First-principles data

According to DFT-PBEsol, a substitutional gallium impurity at the zinc site (site 2 of 4) in Zn4BeSe3Te2 (Imm2) (1 out of 12) has a calculated width of the largest electronic gap close to EF of 0.860 eV and a calculated gap between the highest occupied and lowest unoccupied levels of 0.000 eV.
At the r²SCAN+SOC level, Sb substituting for Si in MoNi2Si2 (P4/mbm) (1 in 12) shows an average DOS within approximately ±0.4 eV of the Fermi level of 0.275 states/eV per atom.
According to DFT-r2SCAN, a BiCuBaAs(100) slab (P4/nmm) (8.7 Å slab) (remark: doubtful) has an electron work function of 3.68 eV.
At the HSEsol level, Ir13AuRh2 (Pmma) (middle pair) (remark: doubtful: it includes the strain energy of another functional's geometry) shows an E(pair) − E(isolated defects) of 0.036 eV.
At the DFT-HSE06 level, an AlNiP(110) slab (F-43m) (3.8 Å slab) shows a calculated band gap of 0.00 eV.
According to HISS+SOC, a CoIrTa(10-10) slab (P6_3/mmc) (7.3 Å slab) has an electron work function of 3.42 eV.
At the DFT-PBEsol level, PbCo2Mn (Fm-3m) shows an average volume per atom of 13.5 Å³ per atom.
According to DFT-HSE06, a substitutional cadmium impurity at the gallium site (site 3 of 4) in ordered GaP0.125As0.875 (P2) (1 out of 16) (remark: doubtful: it includes the strain energy of another functional's geometry) has a substitution energy of 1.59 eV.
At the DFT-r2SCAN level, Hf5C4N (Immm) shows an average DOS within approximately ±0.2 eV of the Fermi level of 0.133 states/eV per atom.
At the HSE12s level, a substitutional zirconium impurity at the tantalum site in Al2Ta (Pnma) (1 out of 8) shows an average DOS within approximately ±0.4 eV of the Fermi level of 0.309 states/eV per atom.
According to HISS, a sheet of ZrS2 (R-3m) (3 layers) has an electron affinity χ of 5.23 eV.
At the HISS level, HgAgNb3 (Fmm2) shows an average DOS within approximately ±0.4 eV of the Fermi level of 0.397 states/eV per atom and a Nb3Ag2–Nb3Hg2 mixing energy (I4/mmm endmembers as reference) of -30.12 meV/atom.
At the PET-OMat-S (machine-learned potential) level, ordered Mg2In2.5Ga0.5 (P-1) shows an E_f of -0.07 eV/atom.
At the DFT (LDA) level, a SnNi2U2(100) slab (P4/mbm) (13.3 Å slab) (remark: doubtful: it includes the strain energy of another functional's geometry) shows a surface energy γ of 1.92 J m⁻².
According to DFT-PBEsol, Ga7InP5As3 (Cm) has an isotropic shear modulus μ (Hill approximation) of 45.77 GPa, a Young's modulus (Voigt–Reuss–Hill average) of 114.4 GPa, a Voigt-Reuss-Hill Poisson ratio ν_VRH of 0.249 and a Vickers hardness (empirical model) of 6.912 GPa.
According to DFT-HSE06, GaAg2Ba4 (R-3m) has an average DOS within approximately ±0.4 eV of the Fermi level of 0.645 states/eV per atom.